Simulation summary

low-density a-InGaZnO4 (ρ = 4.75 g/cm³), Zn atom (bonded to 4 O; to 3 O without the defect; 2.58 Å from the defect) at interstitial H (charge +1; as a hydroxyl; nearest metals Ga at 2.4 Å, Zn at 2.6 Å, In at 2.7 Å, Ga at 3.2 Å and Zn at 3.3 Å) by DFT-r2SCAN (remark: such values missed their lab check; a learned potential made the glass; includes a lasting rearrangement of the glass) => QCC C_Q for Zn-67 -38.1 MHz, asymmetry parameter η of the electric field gradient tensor 0.54
amorphous In-Ga-Zn-O (In:Ga:Zn = 1:3:2), Zn atom (with a share of the trapped electrons; neighbours O at 1.94 and 1.97 Å; nearest metal Ga at 2.49 Å; 1.16 Å from the defect) at an O vacancy with one H 3.6 Å away (charge -1; as H on metal; the missing O was bonded to 1 Ga and 3 Zn; the metals nearest to the vacant site are Zn at 1.2 Å, Ga at 1.6 Å, Zn at 2.4 Å, Ga at 3.0 Å and Ga at 3.5 Å) by HSE06 on r2SCAN geometries (remark: such values missed their lab check; a learned potential made the glass; metals trap two of the electrons, and in HSE06 such forms are almost never as stable as charge +1) => QCC C_Q for Zn-67 43.6 MHz, asymmetry parameter η of the electric field gradient tensor 0.44
amorphous In-Ga-Zn oxide (In:Ga:Zn = 5:1:6), Zn atom (bonded to 4 O; 3.64 Å from the defect) at an O vacancy with one H 2.5 Å away (charge -1; as H on metal; the missing O was bonded to 2 In and 2 Zn; the metals nearest to the vacant site are In at 1.6 Å, In at 1.9 Å, In at 2.5 Å, Zn at 2.5 Å and Zn at 2.8 Å) by HSE06 on r2SCAN geometries (remark: such values missed their lab check; a learned potential made the glass; it may ionize in a larger cell; metals trap two of the electrons, and in HSE06 such forms are almost never as stable as charge +1; includes a lasting rearrangement of the glass) => QCC C_Q for Zn-67 14.3 MHz
amorphous In-Ga-Zn-O (In:Ga:Zn = 2:1:3), Zn atom (bonded to 5 O; 3.49 Å from the defect) at interstitial H (charge +1; as a hydroxyl; nearest metals In at 2.5 Å, Zn at 2.6 Å, In at 2.6 Å, Zn at 2.7 Å and Zn at 2.8 Å) by DFT-r2SCAN (remark: such values missed their lab check; a learned potential made the glass) => QCC C_Q for Zn-67 13.3 MHz, asymmetry parameter η of the electric field gradient tensor 0.56